Simulation summary

Formula	Symmetry	System	Method	Result
TiPtNi₂	P4/mmm, #123	-	DFT (r2SCAN)	formation energy -0.67 eV per atom
MgTiCuZn	F-43m, #216	at a pressure of 20 GPa	DFT-PBEsol	volume 12.9 Å³ per atom
Ga₂Al₂PAs₃	Fmm2, #42	+1.5% (001) biaxial strain	B1WC	calculated smallest direct gap 1.917 eV
Mo₃Pd	Pm-3n, #223	-	DFT-PBEsol	volume 15.1 Å³ per atom